Computed values

crystal  system  functional  remark  base-10 logarithm of the reactive sticking coefficient, 250 °C
TiN(100) (clean surface)  reaction Mo(NtBu)2(NMe2)2 → Mo(NtBu)2(NMe2)* + NMe2* (Mo(NtBu)2(NMe2)2 = bis(tert-butylimido)bis(dimethylamido)molybdenum) at a full inhibitor layer of aniline (bound by aniline → C6H6N* + ½ H2; 4.5 per nm²), 1.78 nm² surface unit cell, gas-phase pressure of 10 Pa  transition-state theory on optB88-vdW//r2SCAN+rVV10  not checked against measurements; from a constrained structure, not a true saddle; with estimated vibrations  -55.6